| Formula | Space group | System | Method | Result |
|---|---|---|---|---|
| Sr2Mn2O5 | Pbam | double counting: following, kelvin: 600 | PBEsol+DMFT at 600 K, paramagnetic | PM-phase electronic gap within DMFT 1.3 eV; maximum single-axis long-lived local moment of the paramagnetic phase from DMFT 3.9 Bohr magnetons; largest instantaneous local magnetic moment along one axis from DMFT 3.95 Bohr magnetons |
| Be4Ti4N7 | P-3m1, no. 164 | - | r2SCAN | V/N 8 Å³/atom |
| Li4SiO4 | Cmcm, no. 63 | - | HSE06 | V/N 9 Å³/atom |
| Pb2EuSbO6 | R-3, no. 148 | - | PBEsol | energy to promote an f electron to empty band states (Hubbard-I limit) 7.8 eV |
| Th4U3Tc3 | P63mc | no spin | r2SCAN | bulk modulus 85 GPa |
| KAlTe2 | I4/mcm, no. 140 | - | HSEsol | theoretical lowest direct bandgap 2.55 eV; theoretical Eg^SOC 2.25 eV; calculated density 4.26 g/cm^3; energy above the convex hull of competing phases -74 meV/atom |
| Ta3Mo2CN2 | I4/mmm, no. 139 | - | PBE | formation enthalpy -0.7 eV atom⁻¹ |
| Rb2Zr2O5 | P-6m2, no. 187 | - | r2SCAN | calculated density 4.01 g/cm^3; energy above the convex hull of competing phases 82 meV/atom; cohesive energy 5.97 eV atom⁻¹ |
| NaV2F6 | P42nm | - | r2SCAN+U | V/N 12 Å³/atom |
| CsMnCl4 | P4/mbm, no. 127 | - | r2SCAN+U fit to orders | magnon bandwidth from energy mapping 130 meV; Curie–Weiss temperature ΘCW from exchange parameters fitted to magnetic orderings 504 K; mean-field Néel temperature T_N from energy mapping 504 K |
| LiNb3Ir3Ga3 | I-4m2, no. 119 | - | r2SCAN | magnetic moment per atom 0.0 μB per atom |
| BaFe2O3S | P-31m, no. 162 | - | PBE | calculated density 4.43 g/cm^3; energy above the convex hull of competing phases 54 meV/atom; cohesive energy 5.05 eV atom⁻¹ |
| SrCu2O2 | I41/amd, no. 141 | - | r2SCAN | V/N 15 Å³/atom |
| URe4B4 | P42/nmc, no. 137 | - | r2SCAN | formation enthalpy -0.2 eV atom⁻¹ |
| KBaFe4O8 | R3 | - | r2SCAN | calculated density 4.20 g/cm^3; energy above the convex hull of competing phases 75 meV/atom; cohesive energy 5.01 eV atom⁻¹; D(EF) 0.24 per eV per atom |
| LiScZn2Sn2 | P3m1, no. 156 | no spin | r2SCAN | formation enthalpy -0.4 eV atom⁻¹ |
| GdNiSn | F-43m, no. 216 | - | r2SCAN | maximum local magnetic moment 7.11 Bohr magnetons; volume magnetization μ0M 1.37 T; magnitude of the spin polarization at the Fermi level 79 %; E(lowest non-FM order) − E(FM) 11 meV per magnetic atom |
| CaPb2IrO6 | P21/c, no. 14 | - | r2SCAN | formation enthalpy -1.5 eV atom⁻¹ |
| Sr2Co2O5 | Cc | - | r2SCAN | formation enthalpy -2.1 eV atom⁻¹ |
| PdAs2 | Pa-3 | - | r2SCAN | formation enthalpy -0.3 eV atom⁻¹ |
| BaAu(CN)3 | P21/m, no. 11 | - | r2SCAN | magnetic moment per atom 0.0 μB per atom |
| Rb3P7 | P41, no. 76 | - | HSE06 | theoretical energy band gap 3.1 eV |
| Be3CrO5H | P-3m1, no. 164 | - | r2SCAN+rVV10 | maximum local magnetic moment 2.30 Bohr magnetons; volume magnetization μ0M 0.00 T; E(lowest non-FM order) − E(FM) -153 meV per magnetic atom |
| ThRh2P2 | P4/nmm | - | r2SCAN | formation enthalpy -1.2 eV atom⁻¹ |